crystal  space group  case  theory  remark  defect formation energy [eV]
mercuric bromide  No. 164  Br<sub>i</sub><sup>0</sup>, supercell of 27 atoms, under bromine-rich conditions  vdW-DF2  doubtful: it includes the strain energy of another functional's geometry  1.75